Computed values

r2SCAN+rVV10 gives PtCo3Ge2Si2 in Amm2, No. 38 a calculated band gap Eg of 0.00 eV.